Crystal & Symmetry & Case & Method & Lowest optical phonon at the zone centre (negative if imaginary) [cm⁻¹] \\
\hline
marcasite iron disulphide & #58 & +1.6% [001] uniaxial strain & r²SCAN & 209.3 \\
BaPbOS & #160 & - & SevenNet-l3i5+D3(BJ) (machine-learned potential) & 21.23 \\